Computed values

bare (100) face of MgO, C atom (bonded to 3 H and C; one of 4 alike) of intact adsorbed Si(OEt)4, adsorbed at a surface density of 0.71 × 10¹⁴ per cm² by r2SCAN+rVV10 => d(C–H) 1.09 Å, length of the C–C bond 1.51 Å, height h above the top non-H atom of the adsorbate-free slab 3.4 Å
monoclinic HfO2, S–H complex (S_O–H_i), O site, CN = 3 (Hf), d_avg = 2.08 Å, M = 1 μB (q = 0), 0 μB (q = -1) by r2SCAN + one-dimensional multiphonon theory with HSE06 coupling (remark: one charge is never the lowest (negative U); the host also self-traps holes; other routes probably dominate; such values missed their lab check badly, and real capture can be far faster) => direct multiphonon hole capture cross-section at 300 K, charge state -1 7.5e-18 cm²
a-InGaZnO (In:Ga:Zn = 1:4:1), O atom (bonded to 3 Ga; 2.63 Å from the defect) at an O vacancy holding two H (charge +2; as one H on metal and a hydroxyl; the missing O was bonded to 2 Ga and 1 Zn; nearest metals Ga at 1.9 Å, Ga at 2.2 Å, Zn at 2.6 Å, Ga at 3.0 Å and Ga at 3.6 Å) by DFT (r2SCAN) (remark: not checked against measurements; a learned potential made the glass; without the cell's charged background, about 0.2 eV higher per unit of positive charge; with the core hole its sign may differ) => ΔE_B(O 1s, initial state) with respect to the pristine-film O average 0.40 eV, ΔE_B(O 1s, initial state) with respect to the same site in the defect-free cell 0.53 eV
amorphous Al2O3 surface at a coverage of 7.2 OH per nm², N atom (bonded to 2 C and Ta, and to Al of the surface) of intact adsorbed Ta(NMe2)5, adsorbed at a surface density of 0.45 × 10¹⁴ per cm² by HSE06 ΔSCF on r2SCAN+rVV10 geometries (remark: its lab check passed, but had no case like this; one small patch, and a learned potential made the glass; the surface is metastable, as it has a lower form; partly dissociated, with a bond stretched by over 18%; at best metastable, as a reacted form is lower; a bond of the surface opens) => N 1s core-level binding energy (CLBE, from the surface's pre-adsorption vacuum level, aligned to one measured peak) 403.21 eV
hydroxylated monoclinic ZrO2(001) with 7.5×10¹⁴ bridging OH/cm², after adsorbing 3.7×10¹⁴ HF/cm², simulation cell with a 1.07 nm² cross-section parallel to the surface by r2SCAN+rVV10 => mean QTAIM (Bader) atomic charge in the starting surface, surface O subsequently bonded to 1 added H -1.25 e, mean net atomic charge (Bader) after modification, surface O with 1 added H neighbors -1.27 e, mean O–Zr back-bond length before modification, for back bonds that stay intact, surface O bonded to 1 of the added H 1.991 Å, mean bond distance from surface O carrying 1 added H to its back-bonded Zr neighbors, intact bonds, after modification 2.145 Å
gaseous Ni(OH)(dmamp), name: (1-dimethylamino-2-methyl-2-propoxo)(hydroxo)nickel by ωB97M-V//ωB97X-D3(BJ) (remark: spin-contaminated) => change in cation energy upon geometry optimization from the neutral structure -0.57 eV
B_W in a-Ru46W28N26, site average by PBEsol on r2SCAN geometries (remark: not checked against measurements; a learned potential made the glass; only 1 site gave a value; sites were chosen for an easy hop of the host's atom) => migration barrier into a neighboring W vacancy 1.99 eV
Cu substituted for Mo at the coincidence heterointerface between (110)-oriented tetragonal MoSi2 and (110)-oriented bcc Ta, solute coverage 1 atom per 1.06 nm², 3:7 coincidence cell, 24.7° rotation, Ta strained 1.4% and -3.1% by RPBE (remark: the same calculation in r2SCAN missed its lab check; an idealized interface, with no sites tried inside the Ta; the conductor would break within itself first) => ΔW_sep per solute atom (Rice-Wang), solute on the MoSi2 fracture surface, negative for embrittlement -1.27 eV
α-cristobalite SiO2(101) with 4.9 single silanols per nm², reaction O-SnCl3* + H2O → O-SnCl2(OH)* + HCl (co-reactant's ligand exchange; following O-H* + SnCl4 → O-SnCl3* + HCl; the grafted Sn is bonded to one O of the surface), 1.63 nm² cell by transition-state theory on HSE06-D3(BJ)//r2SCAN+rVV10 (remark: r2SCAN+rVV10 missed its lab check on barriers; the products lie above the transition state) => lg(k/s⁻¹) for passage over the barrier from the adsorbed state at 400 °C 5.7
amorphous GeS2 with one added Ni atom, mean over the most stable site of each cell by HSE06 on r2SCAN geometries (remark: not checked against measurements; a learned potential made the glass; the guest binds to a flaw of the glass in some cells) => (2+/+) double donor level above the valence band 0.14 eV, (+/0) donor level above the valence band 0.54 eV, (0/-) acceptor level above the valence band 1.49 eV
ordered Hf0.5Zr0.5O2 (Pc, #7), F–W complex (F_O–W_Hf), polar orthorhombic phase, Hf and Zr in alternate (001) planes, charge 0, spin 3/2, on the O site with 2 Hf and 1 Zr at a mean 2.11 Å, about C1 symmetry, nucleus: O with 2 Zr at 2.01 to 2.14 Å and 1 W at 2.06 Å, 2.06 Å from the atom with the most spin by r2SCAN on HSE06 geometries (remark: the sign means little, as η is near 1) => e²qQ/h for ¹⁷O -2.10 MHz
aqueous species Fe(C3H2O4)(OH)(H2O)3⁻, octahedral, quintet, ligand bound by 2 carboxyl O; ligand, in any protonation state: malonate by B3LYP-D4/C-PCM with 12 explicit outer waters => mean iron–carboxyl oxygen bond length 2.118 Å, ⟨r(Fe–O_OH)⟩ 2.041 Å, average Fe–O_w bond distance 2.258 Å, n_HB donated to outer-shell waters 6, number of solute–outer water hydrogen bonds with the solute as acceptor 8
reaction Co(acac)2(g) + 2 SiH4(g) → CoSi2(s) + 6/5 CH2CCCCH2(g) + 4 CO(g) + 43/5 H2(g), acac: acetylacetonate by ωB97M-V with measured sublimation enthalpies and rev-vdW-DF2's formation energy of the solid (remark: this method missed its lab check) => ΔH_rxn(298 K) 7.46 eV
dissociation of Zn(C2H5)2* into Zn(C2H5)* and C2H5* on the Ir(111) surface precovered with C2H5 at 4.8 nm⁻², 1.03 nm² of surface per periodic cell by rev-vdW-DF2 => zinc-carbon distance in the activated complex (bond being broken) 2.17 Å, imaginary frequency of the transition state (magnitude, rigid slab) 39 cm⁻¹, net QTAIM charge on the adsorbate in the transition state 0.18 e, zero-point vibrational energy correction to the forward reaction barrier 0.00 eV
the reaction SiH3N(CH3)2* → SiH2N(CH3)2* + H* on Si-terminated IrSi(011) (axes b < a < c) precovered with 2.5 CH2CHCH2 per nm², 1.57 nm² cell by rev-vdW-DF2 (remark: this method missed its lab check on clean surfaces' barriers; the layer rearranges into a higher form than its reference, and a lower one may exist; the clean surface's value is doubtful) => change in transition-state energy from the clean surface, with both energies relative to the gas 1.14 eV
dissociation of adsorbed SiH4 into adsorbed SiH3 and H on the Br-covered, Si-terminated NbSi2(10-12) surface (6.5 Br nm⁻²), 1.53 nm² of surface per periodic cell by harmonic transition-state theory on optB88-vdW//rev-vdW-DF2 (remark: the same calculation in rev-vdW-DF2 missed its lab check on clean surfaces' barriers; the surface itself rearranges) => log10(k_1/s⁻¹), forward step, T = 200 °C 2.4, log10(k_1/s⁻¹), forward step, T = 300 °C 3.8, log10(k_1/s⁻¹), forward step, T = 400 °C 4.7, 300 °C reverse rate constant per site at unit coverages, log10(k/s⁻¹) 6.4, common logarithm of the reaction probability per surface collision from the gas phase at 300 °C, layer blocking not included -7.8